Relaxed structures from a DFT study of the gas-phase abstraction Cu(P(CH3)3)(acac) + O → Cu(CH3C(O)CHC(CH2)O)(P(CH3)3) + OH; acac: acetylacetonate

They can include metastable forms and fragments. Learned potentials proposed many of the starting structures.

The products' complex (8 C, 1 Cu, 16 H, 3 O and 1 P atoms, triplet), relaxed in ωB97X-D3(BJ):
29
pbc="F F F"
Cu 0.489 0.521 -0.567
C -0.019 -3.491 0.809
H 0.501 -4.436 0.604
H -1.083 -3.597 0.547
H 0.032 -3.273 1.887
C 0.564 -2.325 0.042
O 0.004 -1.202 0.254
C 1.645 -2.541 -0.827
H 2.032 -3.557 -0.916
C 2.272 -1.526 -1.599
C 3.375 -1.918 -2.44
H 1.521 2.139 -1.885
H 3.877 -1.16 -3.045
H 3.712 -2.956 -2.48
O 1.936 -0.292 -1.607
C -2.288 2.477 -0.524
H -2.869 1.724 -1.076
H -1.673 3.04 -1.24
H -2.976 3.151 0.009
P -1.146 1.648 0.613
C -0.42 3.008 1.567
H -1.193 3.656 2.006
H 0.213 2.599 2.369
H 0.216 3.578 0.875
C -2.218 0.774 1.793
H -2.753 -0.028 1.265
H -1.593 0.306 2.567
H -2.944 1.453 2.267
O 0.785 2.227 -1.268

The reactants' complex (8 C, 1 Cu, 16 H, 3 O and 1 P atoms, triplet), relaxed in ωB97X-D3(BJ):
29
pbc="F F F"
Cu 0.422 0.718 -0.52
C 3.497 -1.515 -2.431
H 3.736 -2.586 -2.484
H 4.352 -0.968 -2.004
H 3.335 -1.123 -3.447
C 2.269 -1.23 -1.596
O 1.95 -0.01 -1.505
C 1.581 -2.308 -0.995
H 1.967 -3.314 -1.163
C 0.438 -2.169 -0.198
C -0.211 -3.402 0.391
H -1.252 -3.462 0.037
H 0.317 -4.327 0.125
H -0.244 -3.302 1.487
O -0.133 -1.067 0.096
C -0.538 3.046 1.835
H -1.337 3.592 2.361
H 0.15 2.607 2.572
H 0.035 3.732 1.196
P -1.209 1.733 0.78
C -2.434 2.584 -0.253
H -1.894 3.263 -0.929
H -3.156 3.149 0.356
H -2.971 1.845 -0.865
C -2.191 0.692 1.898
H -2.949 1.279 2.44
H -2.679 -0.098 1.31
H -1.517 0.204 2.616
O 0.668 2.437 -1.111
